Simulation summary

Within DFT-PBE, KInSe2 (space group I-42d) is found to have a unit-cell edge length a of 7.570 Å, a unit cell dimension c of 9.635 Å, a crystal density of 3.751 g/cm³, an average nearest-neighbor distance of 2.794 Å, a minimum first-shell distance around K of 3.303 Å and a distance from K to its farthest first-shell neighbor of 3.303 Å.